DFT results

crystal	space group	case	theory	remark	ΔEf [eV]
Sc3Rh2Ag	P4/mmm	neutral Rh vacancy, 24-atom cell, from the pure elements	DFT (PBEsol)	doubtful	2.50
PdCu4In	F-43m	neutral Pd-on-In antisite, 24-atom cell, from the pure elements	AM05	doubtful: it includes the strain energy of another functional's geometry	0.46
hexagonal C2HfTa3	P6_3/mmc, No. 194	neutral Ta vacancy (VTa) (6-fold site), 48-atom cell, from the pure elements	HSE06 hybrid DFT	doubtful: it includes the strain energy of another functional's geometry	5.52
monoclinic Cd3PbSe2Te2	Pm, No. 6	neutral Te antisite on the Cd site (TeCd) (site 3 of 3), 32-atom cell, from the pure elements	DFT (PBEsol)	-	1.77
orthorhombic ordered TiTa0.5Nb0.5C2	Pmmm, No. 47	neutral Nb vacancy (VNb), 32-atom cell, from the pure elements	HSE06 hybrid DFT	doubtful: it includes the strain energy of another functional's geometry	7.09
HfS9SeSn4	-	neutral Se antisite on the S site (SeS) (site 3 of 9) in a sheet, 30-atom cell, from the pure elements	PET-OMAD-S (machine-learned potential)	-	0.25
In4Ga3As2Sb5	P1	neutral Ga-on-As antisite (next to 1 Ga and 5 In), 28-atom cell, from the pure elements	PET-OMat-S (machine-learned potential)	-	0.23
orthorhombic ordered Mg2.5Zn0.5Ag	Pbam, No. 55	neutral Ag vacancy (VAg), 32-atom cell, from the pure elements	HSE06 hybrid DFT	doubtful: it includes the strain energy of another functional's geometry	0.77